Task: estimate the r2SCAN on r2SCAN+rVV10 geometries result for reacted SiMe3Cl (split into C3H9Si (on Ru) and Cl (on Ru)) on uncovered (0001) face of ruthenium (adsorbed at an areal density of 0.99/nm²) (remark: other products may be lower).
Answer: work function of the adsorbate-covered surface 4.27 eV

Task: estimate the r2SCAN on r2SCAN+rVV10 geometries result for intact adsorbed HNMe2 on Ir(111), with a quarter layer of O in fcc hollows (2×2) (coverage 0.98 per nm²).
Answer: work function of the adsorbate-covered surface 4.57 eV

Q: What does r2SCAN on r2SCAN+rVV10 geometries give for intact adsorbed benzene on bare CoSi2(111), ending in a Si-Co-Si trilayer (coverage 0.91 per nm²)?
A: The work function of the adsorbate-covered surface is 3.99 eV.

Q: What does r2SCAN on r2SCAN+rVV10 geometries give for intact adsorbed HNEt2 on bare (110) face of RuAl (adsorbed at an areal density of 1.00/nm²)?
A: The work function of the adsorbate-covered surface is 3.40 eV.

Task: estimate the r2SCAN on r2SCAN+rVV10 geometries result for intact adsorbed SiH3(NiPr2) on bare NiSi(010), in the setting Pnma, whose b is the shortest axis (coverage 0.89 per nm²) (remark: the thin slab distorts; the surface is metastable, as it has a lower form).
Answer: work function of the adsorbate-covered surface 3.44 eV

Q: What does r2SCAN on r2SCAN+rVV10 geometries give for the adsorbed product of the step MoCl5 → MoCl4* + Cl* on uncovered (111) face of copper (adsorbed at an areal density of 1.14/nm²) (remark: the product may have lower forms)?
A: The work function of the adsorbate-covered surface is 5.08 eV.

Q: What does r2SCAN on r2SCAN+rVV10 geometries give for reacted GaMe3 (split into C2H6Ga (on O) and CH3 (on Mo)) on (110) surface of molybdenum with a 2×1 superstructure of oxygen in threefold hollows at half-monolayer coverage (adsorbed at an areal density of 0.89/nm²) (remark: other products may be lower)?
A: The work function of the adsorbate-covered surface is 4.31 eV.

Task: estimate the r2SCAN on r2SCAN+rVV10 geometries result for reacted EtI (split into C2H5 (on W) and I (on W)) on uncovered (110) face of tungsten (adsorbed at an areal density of 0.88/nm²) (remark: other products may be lower).
Answer: work function of the adsorbate-covered surface 4.02 eV

Task: estimate the r2SCAN on r2SCAN+rVV10 geometries result for reacted SiBr4 (split into Br3Si (on Al and Ni) and Br (on Al and Ni)) on bare NiAl(110) (coverage 1.08 per nm²) (remark: other products may be lower).
Answer: work function of the adsorbate-covered surface 4.89 eV

Task: estimate the r2SCAN on r2SCAN+rVV10 geometries result for reacted Cl2 (split into 2 × Cl (on Rh)) on uncovered (111) face of rhodium (adsorbed at an areal density of 1.01/nm²) (remark: other products may be lower).
Answer: work function of the adsorbate-covered surface 5.13 eV

Task: estimate the r2SCAN on r2SCAN+rVV10 geometries result for the adsorbed product of the step RuCp2 → C10H9Ru* + H* (RuCp2 dissociates at a C-H bond of a ring) on uncovered (111) face of platinum (adsorbed at an areal density of 0.94/nm²) (remark: the program warned about the relaxation's electronic state; the product may have lower forms).
Answer: work function of the adsorbate-covered surface 3.61 eV

Task: estimate the r2SCAN on r2SCAN+rVV10 geometries result for reacted MoF6 (split into F5Mo (on Co) and F (on Co)) on uncovered (0001) face of cobalt (adsorbed at an areal density of 1.19/nm²) (remark: other products may be lower).
Answer: work function of the adsorbate-covered surface 5.79 eV

Q: What does r2SCAN on r2SCAN+rVV10 geometries give for intact adsorbed acetic acid on bare (100) face of TiN (adsorbed at an areal density of 0.86/nm²)?
A: The work function of the adsorbate-covered surface is 2.34 eV.

Task: estimate the r2SCAN on r2SCAN+rVV10 geometries result for the adsorbed product of the step MoOCl4 → MoOCl3* + Cl* on uncovered (111) face of aluminum (adsorbed at an areal density of 0.91/nm²) (remark: the product may have lower forms).
Answer: work function of the adsorbate-covered surface 5.03 eV

Q: What does r2SCAN on r2SCAN+rVV10 geometries give for intact adsorbed BCl3 on clean (001) face of TiSi2 in the C54 structure (adsorbed at an areal density of 0.64/nm²) (remark: the thin slab distorts; the surface is metastable, as it has a lower form)?
A: The work function of the adsorbate-covered surface is 4.05 eV.

Q: What does r2SCAN on r2SCAN+rVV10 geometries give for intact adsorbed N2O on bare cubic TaN(100), distorted (coverage 0.65 per nm²) (remark: the thin slab distorts; the surface is metastable, as it has a lower form; at best metastable, as a reacted form is lower)?
A: The work function of the adsorbate-covered surface is 3.95 eV.